- Ta2C (tantalum hemicarbide) in Pnnm, no. 58, (010) surface, top layer Ta, then C: DFT-r2SCAN outward displacement of the outermost Ta atoms relative to the slab centre -0.18 Å
- rock-salt potassium hydride, K self-interstitial (K_i), host decomposition products as atomic reservoirs: r2SCAN with HSE06 band edges formation energy with the Fermi level at midgap 1.15 eV
- Ba3NF3 in P2_1/m, no. 11, small electron polaron: DFT-r2SCAN (remark: no self-trapped carrier was found) polaron self-trapping energy 0.00 eV
- Bi4Ta2O11(101) slab in P-1, no. 2, top layer 2 O (out of BiO2), then Bi (out of BiO2) and Bi: DFT-r2SCAN mean in-plane tensile surface stress 0.7 N/m
- SrGaTaO5 in C2/c, no. 15, Li at the Sr position (Li_Sr): r2SCAN with HSE06 band edges zero-phonon energy for electron capture at a centre of charge 0 4.01 eV, lattice relaxation energy for electron capture by the 0 charge state 1.45 eV, average phonon energy for electron capture in charge state 0 52 meV, Huang–Rhys factor (lower bound) for electron capture in the 0 charge state 27.9, classical barrier height Eb for radiationless electron capture at defect charge 0 1.13 eV, Eem (radiative e⁻ capture, initial charge 0) 2.56 eV
- CuPt-ordered InGaAs2(01-18) slab, top layer InGaAs, then As, from the bulk band edges: DFT-HSE06 IP 5.0 eV
- BaZn2(PO4)2 in P21/c, interstitial O: r2SCAN with HSE06 band edges (+/0) level relative to the valence band maximum 1.12 eV, (+/0) level's depth below the conduction band minimum 4.99 eV, (0/−) level relative to the valence band maximum 3.00 eV, (0/−) level's depth below the conduction band minimum 3.11 eV, (−/2−) level relative to the valence band maximum 3.40 eV, (−/2−) level's depth below the conduction band minimum 2.72 eV
- CaCuO2(111) slab in Cmmm, no. 65, top layer half a plane of O, then O and CaCu: DFT-r2SCAN outward displacement of the outermost O atoms relative to the slab centre -0.26 Å